Q: What does GGA-PBEsol give for Ni(Co) in CoMn2B2 (Cmmm, #65) (1 in 6)?
A: The DOS within ~0.4 eV of EF is 0.803 states/eV per atom, the spin polarisation near the Fermi level is -1.82 %, the M_tot per cell is 28 μB and the maximum atom-resolved spin moment is 1.751 μB.

Task: estimate the GGA-PBEsol result for Rh substituting for Co in ScMnCo2C (P2/m) (1 in 12).
Answer: DOS within ~0.4 eV of EF 0.760 states/eV per atom, spin polarisation near the Fermi level -45.37 %, M_tot per cell 11.77 μB and maximum atom-resolved spin moment 1.212 μB